compound & case & method & remark & adsorption energy before reaction (negative if bound) [eV] & reaction energy (from the separated reactants to the product) [eV] \\
\hline
stepped Si(001)-(2×1) with rebonded SB steps, H-terminated except at the reaction site & reaction SiHCl3(g) → SiCl3* + H* (dissociative adsorption) at two neighbouring rebonded atoms at a step's foot (bare Si and bare Si), periodic surface cell, 4.73 nm² & rev-vdW-DF2//r2SCAN+rVV10 & not checked against measurements & -0.41 & -2.73 \\